interstitial H near the interface of Si3N4 on the polar faces of GaN, 2.3 Å into the GaN from interface 1, the Ga face, (0001), of GaN against Si3N4, bonded to 1 N at charge +1, bonded to 2 Ga at charge -1 / HISS (remark: one site in one model; a metastable level in HSE06; the same calculation in HSE06 missed its lab check) / (0/-1) charge transition level above the VBM of GaN: 2.29 eV
vacant N site near the boundary between SiO₂ and GaN(11̄00), GaN side of interface 1, d = 0.5 Å, NN = 3 Ga + 1 Si / HISS (remark: one site in one model; a metastable level in HSE06; the defect moves or rebonds away from this site; includes a wider rearrangement of the stack; the same calculation in HSE06 missed its lab check) / (+3/+2) charge transition level above the VBM of GaN: 2.54 eV